MgY2ScO (P4/mmm)
functional: r2SCAN
density: 4.147 g/cm³
mean distance to the nearest neighbour: 2.519 Å
lattice constant a: 4.880 Å
mean distance from the O site to its 6 nearest neighbours: 2.364 Å

Cs3H2F (Immm)
functional: r2SCAN
hole mass (harmonic mean over directions): 1.233 m_e

intermetallic TiNb2 (I4/mmm)
functional: N12
resistivity times mean free path, ρλ (in the basal plane): 4.373 10⁻¹⁶ Ω m²
resistivity times mean free path, ρλ (along c): 7.259 10⁻¹⁶ Ω m²

VB2 (vanadium boride) (R-3m), under uniaxial strain of +1.6% in the [0001] direction
functional: SevenNet-0 (machine-learned potential)
lowest optical phonon at the zone centre (negative if imaginary): 166.8 cm⁻¹

Zr2TeSe (Imma)
functional: HSE06+D3(BJ)
formation energy: -1.28 eV/atom

Ga4As3Sb (P3m1)
functional: r2SCAN
volume: 24.3 Å³/atom

SrCaAgAs (strontium calcium silver arsenide) (F-43m), in the SrCaAgSb lattice
functional: GW (G₀W₀@r2SCAN)
theoretical band gap: 0.23 eV

HgZn4Se2Te3 (R3m), under uniaxial strain of -1.2% in the [11-20] direction
functional: GW (G₀W₀@r2SCAN)
theoretical band gap: 0.60 eV

NaLiIn2Te4 (sodium lithium indium telluride) (I-4)
functional: r2SCAN+D3(BJ)
remark: without LO-TO splitting
highest zone-center phonon: 282 cm-1

AlPOTeSe2 (P1)
functional: r2SCAN+D3(BJ)-ATM
static dielectric constant: 8.1

ZnY3N (zinc yttrium nitride) (Pmmm)
functional: LDA
density of states within about 0.2 eV of the Fermi level: 0.672 states/eV per atom

intermetallic CuAl5 (P-3m1)
functional: PBEsol
density of states within about 0.2 eV of the Fermi level: 0.417 states/eV per atom

Ba2AlNbO6 (barium aluminum niobium oxide) (P4/mmm)
functional: PBEsol
remark: doubtful
hole mass (harmonic mean over directions): 1.385 m_e

HgN2 (C2/m)
functional: HSE06
theoretical smallest direct gap: 1.771 eV

PtSi4C4Sn (P3m1)
functional: PBEsol
density of states within about 0.2 eV of the Fermi level: 0.155 states/eV per atom

MgLaPtAu (R3m)
functional: BEEF-vdW
volume: 23.2 Å³/atom